Calculated properties

| Compound | System | Method | Remark | Result |
|---|---|---|---|---|
| α-cristobalite SiO2(101) with a single-silanol density of 4.9 nm⁻² | band of the Si-O stretch of O bonded to Hf and Si (mixed with the Hf-O stretch of O bonded to Hf and Si; motion of the slab's own bonds; one mode per cell) at the reacting site after the step O-HfCl3* + H2S → O-HfCl2(SH)* + HCl (earlier: HfCl4 binds at O-H and loses Cl as HCl), lateral cell size 1.6 nm² | r²SCAN+rVV10 | the product may have lower forms | mean length of the stretching bonds 1.617 Å; Cartesian force constant between the bond's two atoms (along the bond) 24.0 eV/Å²; share of the named motion in the band 52 % |
| fully H-covered Si(111) surface (one terminal H per first-layer Si) | band of the Si-H stretch of SiH bonded to three Si (4 modes per cell) at the reacting site before the step Si-H* + MoO2Cl2 → Si-MoO2Cl* + HCl, lateral cell size 1.2 nm² | PBEsol | - | mean length of the stretching bonds 1.509 Å |